Co5CrO12 [P-1] / r2SCAN+U+rVV10 / band gap pressure coefficient: -3.6 meV/GPa / calculated band gap volume deformation potential: 0.17 eV / log-log slope of magnetic moment versus volume: 0.20 / bulk modulus B: 46.0 GPa
AgVF6 [P42/mcm] / DFT-r2SCAN / band gap pressure coefficient: -66.7 meV/GPa / calculated band gap volume deformation potential: 2.95 eV / calculated derivative of the smallest direct gap with respect to ln V: 2.95 eV / bulk modulus B: 44.3 GPa
Ga2TaSbO8 [Cmmm] / DFT-r2SCAN / band gap pressure coefficient: 19.1 meV/GPa / calculated band gap volume deformation potential: -4.00 eV / calculated derivative of the smallest direct gap with respect to ln V: -5.40 eV / bulk modulus B: 209 GPa
CaB2S4 [R-3] / DFT-r2SCAN / band gap pressure coefficient: -101 meV/GPa / calculated band gap volume deformation potential: 2.76 eV / calculated derivative of the smallest direct gap with respect to ln V: 2.76 eV / bulk modulus B: 27.2 GPa
RbCu2TaTe4 [Ama2] / r2SCAN+rVV10 / band gap pressure coefficient: -78.5 meV/GPa / calculated band gap volume deformation potential: 1.79 eV / calculated derivative of the smallest direct gap with respect to ln V: 1.74 eV / bulk modulus B: 22.8 GPa
Cu2TiSe3 [C2/m] / DFT-r2SCAN / band gap pressure coefficient: -36.9 meV/GPa / calculated band gap volume deformation potential: 1.92 eV / calculated derivative of the smallest direct gap with respect to ln V: 1.43 eV / bulk modulus B: 52.1 GPa
LiCa3RuO6 [R-3c] / DFT-r2SCAN / band gap pressure coefficient: -11.3 meV/GPa / calculated band gap volume deformation potential: 1.29 eV / calculated derivative of the smallest direct gap with respect to ln V: 1.29 eV / log-log slope of magnetic moment versus volume: 0.15 / bulk modulus B: 114 GPa
Ba4Sb2SiS11 [Cmc21] / r2SCAN+rVV10 / band gap pressure coefficient: -27.1 meV/GPa / calculated band gap volume deformation potential: 1.02 eV / calculated derivative of the smallest direct gap with respect to ln V: 1.14 eV / bulk modulus B: 37.5 GPa
BaCdOSe [P63mc] / r2SCAN+rVV10 / band gap pressure coefficient: 48.7 meV/GPa / calculated band gap volume deformation potential: -2.55 eV / calculated derivative of the smallest direct gap with respect to ln V: -2.55 eV / bulk modulus B: 52.3 GPa
Ca2ZnAs2 [Cmc21] / DFT-r2SCAN / band gap pressure coefficient: -27.2 meV/GPa / calculated band gap volume deformation potential: 1.37 eV / calculated derivative of the smallest direct gap with respect to ln V: -2.16 eV / bulk modulus B: 50.3 GPa
ZrHTeI [R3m] / r2SCAN+rVV10 / band gap pressure coefficient: -46.2 meV/GPa / calculated band gap volume deformation potential: 1.41 eV / calculated derivative of the smallest direct gap with respect to ln V: -0.23 eV / bulk modulus B: 30.5 GPa
cubic ZnIn2S4 [Fd-3m] / DFT-r2SCAN / band gap pressure coefficient: 79.4 meV/GPa / calculated band gap volume deformation potential: -6.23 eV / calculated derivative of the smallest direct gap with respect to ln V: -6.71 eV / bulk modulus B: 78.5 GPa